| Formula | Case | Functional | Remark | Result |
|---|---|---|---|---|
| pristine W(110) | reaction [C5H7O2]* + HfCp2Me2 → Me* + [C5H7O2]Hf(C5H5)2Me* (HfCp2Me2 = bis(cyclopentadienyl)dimethylhafnium) at a full inhibitor layer of acetylacetone (enol) (bound by Hacac → C5H7O2* + ½ H2; 2.7 per nm²), 1.48 nm² surface unit cell, gas-phase pressure of 10 Pa | transition-state theory on r2SCAN+rVV10 | not checked against measurements; an unconfirmed saddle; with estimated vibrations | log10 of the net rate per site in s⁻¹ at 150 °C, ignoring competing reactions -22.9; log10 of the net rate per site in s⁻¹ at 250 °C, ignoring competing reactions -19.2; log10 of the net rate per site in s⁻¹ at 350 °C, ignoring competing reactions -16.8 |
| α-cristobalite SiO2(101) with 4.9 single silanols per nm² | reaction O-[C3H9Si]* + Ru(EtCp)2 → O-Ru(EtCp)* + [C3H9Si]EtCp (Ru(EtCp)2 = bis(ethylcyclopentadienyl)ruthenium) at a full inhibitor layer of (dimethylamino)trimethylsilane (bound by SiMe3(NMe2) + H* → SiC3H9* + C2H7N; 2.5 per nm²), 1.63 nm² cell, gas at 10 Pa | transition-state theory on optB88-vdW//r2SCAN+rVV10 | not checked against measurements; from a constrained structure, not a true saddle; the final products' energy is unknown; with estimated vibrations | log10 of the net rate per site in s⁻¹ at 150 °C, ignoring competing reactions -55.6; log10 of the net rate per site in s⁻¹ at 250 °C, ignoring competing reactions -45.6; log10 of the net rate per site in s⁻¹ at 350 °C, ignoring competing reactions -38.8 |
| amorphous Al2O3 with 7.2 OH per nm² | reaction [C6H6N]* + MoCp2H2 → H* + [C6H6N]MoH(C5H5)2 (MoCp2H2 = bis(cyclopentadienyl)dihydridomolybdenum) at a full inhibitor layer of aniline (bound by aniline + OH* → C6H6N* + H2O; 4.5 per nm²), less one molecule per cell,, 1.11 nm² cell, gas at 10 Pa | transition-state theory on rev-vdW-DF2//r2SCAN+rVV10 | not checked against measurements; from a constrained structure, not a true saddle; one patch of a glass that a learned potential made; the slab has a lower form; with estimated vibrations | log10 of the net rate per site in s⁻¹ at 150 °C, ignoring competing reactions -29.3; log10 of the net rate per site in s⁻¹ at 250 °C, ignoring competing reactions -23.9; log10 of the net rate per site in s⁻¹ at 350 °C, ignoring competing reactions -20.2 |
| amorphous Ta2O5 with 4.7 OH per nm² | reaction aniline → NHPh* + H* (by N-H scission), 1.27 nm² cell, gas at 10 Pa | transition-state theory on rev-vdW-DF2//r2SCAN+rVV10 | this method missed its lab check on sticking probabilities; one patch of a glass that a learned potential made; the product can fall back, so it assumes a further step that takes 1 s; the slab has a lower form; with estimated vibrations | log10 of the net rate per site in s⁻¹ at 150 °C, ignoring competing reactions -10.5; log10 of the net rate per site in s⁻¹ at 250 °C, ignoring competing reactions -10.5; log10 of the net rate per site in s⁻¹ at 350 °C, ignoring competing reactions -11.1; log10 of the net rate per site in s⁻¹ at 450 °C, ignoring competing reactions -11.5 |
| pristine Ru(0001) | reaction HfCpCl3 → Hf(C5H5)Cl2* + Cl* (HfCpCl3 = trichloro(cyclopentadienyl)hafnium) at a full inhibitor layer of bis(dimethylamino)dimethylsilane (bound by SiMe2(NMe2)2 → SiC6H17N2* + ½ H2; 1.9 per nm²), 1.57 nm² surface unit cell, gas-phase pressure of 10 Pa | transition-state theory on optB88-vdW//r2SCAN+rVV10 | not checked against measurements; from a constrained structure, not a true saddle; the inhibitors move aside, over an unknown barrier; the top may be a constrained point on the way into the layer; with estimated vibrations | log10 of the net rate per site in s⁻¹ at 150 °C, ignoring competing reactions -8.1; log10 of the net rate per site in s⁻¹ at 250 °C, ignoring competing reactions -6.9; log10 of the net rate per site in s⁻¹ at 350 °C, ignoring competing reactions -6.9 |
| Si(100)-2×1:H, with a single H on every dimer atom | reaction Si-H* + HfCl4 → Si-HfCl3* + HCl, 1.18 nm² surface unit cell, gas-phase pressure of 10 Pa | transition-state theory on ωB97M-V//r2SCAN+rVV10 | r2SCAN+rVV10 missed its lab check on sticking probabilities; with estimated vibrations | log10 of the net rate per site in s⁻¹ at 150 °C, ignoring competing reactions -16.2; log10 of the net rate per site in s⁻¹ at 250 °C, ignoring competing reactions -13.2; log10 of the net rate per site in s⁻¹ at 350 °C, ignoring competing reactions -11.1; log10 of the net rate per site in s⁻¹ at 450 °C, ignoring competing reactions -9.6 |
| O-terminated TiN(111) with 1 ML O on the sites of the next N layer and H on 1/3 of the O atoms | reaction O-H* + Ru(chd)(CO)3 → O-Ru(CO)3(chd·H)* (Ru(chd)(CO)3 = tricarbonyl(1,3-cyclohexadiene)ruthenium), 0.93 nm² surface unit cell, gas-phase pressure of 10 Pa | transition-state theory on optB88-vdW//r2SCAN+rVV10 | r2SCAN+rVV10 missed its lab check on sticking probabilities; with estimated vibrations | log10 of the net rate per site in s⁻¹ at 150 °C, ignoring competing reactions -13.7; log10 of the net rate per site in s⁻¹ at 250 °C, ignoring competing reactions -11.0; log10 of the net rate per site in s⁻¹ at 350 °C, ignoring competing reactions -9.2; log10 of the net rate per site in s⁻¹ at 450 °C, ignoring competing reactions -7.9 |
| pristine Cu(111) | reaction SiH2I2 → SiH2I* + I* at a full inhibitor layer of aniline (bound by aniline → C6H6N* + ½ H2; 5.4 per nm²), less one molecule per cell,, 1.48 nm² surface unit cell, gas-phase pressure of 10 Pa | transition-state theory on rev-vdW-DF2//r2SCAN+rVV10 | not checked against measurements; from a constrained structure, not a true saddle; the product can fall back, so it assumes a further step that takes 1 s; the top may be a constrained point on the way into the layer; with estimated vibrations | log10 of the net rate per site in s⁻¹ at 250 °C, ignoring competing reactions -12.5; log10 of the net rate per site in s⁻¹ at 400 °C, ignoring competing reactions -12.5; log10 of the net rate per site in s⁻¹ at 550 °C, ignoring competing reactions -12.4 |
| Mo(110), with half a layer of O in threefold hollows (2×1) | reaction HfCl4 → HfCl3* + Cl*, 1.12 nm² cell, gas at 10 Pa | transition-state theory on optB88-vdW//r2SCAN+rVV10 | r2SCAN+rVV10 missed its lab check on sticking probabilities; an upper limit; no saddle was found | log10 of the net rate per site in s⁻¹ at 150 °C, ignoring competing reactions 4.2; log10 of the net rate per site in s⁻¹ at 250 °C, ignoring competing reactions 4.1; log10 of the net rate per site in s⁻¹ at 350 °C, ignoring competing reactions 4.0; log10 of the net rate per site in s⁻¹ at 450 °C, ignoring competing reactions 2.3 |
| β-Si3N4(0001) surface terminated with 6.0 OH nm⁻² and 6.0 NH nm⁻² | reaction AcOH → OAc* + H* (by O-H scission, opening one of the surface's Si-N bonds; AcOH = acetic acid), 1.50 nm² surface unit cell, gas-phase pressure of 10 Pa | transition-state theory on r2SCAN+rVV10 | this method missed its lab check on sticking probabilities; a higher saddle may lie on the way; a lower path may exist; the product can fall back, so it assumes a further step that takes 1 s; the slab has a lower form; with estimated vibrations | log10 of the net rate per site in s⁻¹ at 150 °C, ignoring competing reactions -21.8; log10 of the net rate per site in s⁻¹ at 250 °C, ignoring competing reactions -20.4; log10 of the net rate per site in s⁻¹ at 350 °C, ignoring competing reactions -19.4; log10 of the net rate per site in s⁻¹ at 450 °C, ignoring competing reactions -18.6 |
| bare C54-TiSi2(001) | reaction HfCp2Me2 → Hf(C5H5)2Me* + Me* (with further changes of bonds; HfCp2Me2 = bis(cyclopentadienyl)dimethylhafnium), 1.57 nm² cell, gas at 10 Pa | transition-state theory on r2SCAN+rVV10 | this method missed its lab check on sticking probabilities; a lower path may exist; a lower, reacted state exists; other bonds change too; the product can fall back, so it assumes a further step that takes 1 s; the slab has a lower form; with estimated vibrations | log10 of the net rate per site in s⁻¹ at 150 °C, ignoring competing reactions -4.0; log10 of the net rate per site in s⁻¹ at 250 °C, ignoring competing reactions -4.2; log10 of the net rate per site in s⁻¹ at 350 °C, ignoring competing reactions -5.9; log10 of the net rate per site in s⁻¹ at 450 °C, ignoring competing reactions -7.2 |
| hydroxylated m-ZrO2(-111) with 4.5 bridging OH/nm² | reaction O-H* + MoCl5 → O-MoCl4* + HCl at a full inhibitor layer of bis(dimethylamino)dimethylsilane (bound by SiMe2(NMe2)2 + H* → SiC4H12N* + C2H7N; 2.3 per nm²), less one molecule per cell,, 1.33 nm² surface unit cell, gas-phase pressure of 10 Pa | transition-state theory on HSE06-D3(BJ)//r2SCAN+rVV10 | not checked against measurements; with estimated vibrations | log10 of the net rate per site in s⁻¹ at 250 °C, ignoring competing reactions -5.2; log10 of the net rate per site in s⁻¹ at 400 °C, ignoring competing reactions -1.0; log10 of the net rate per site in s⁻¹ at 550 °C, ignoring competing reactions 1.7 |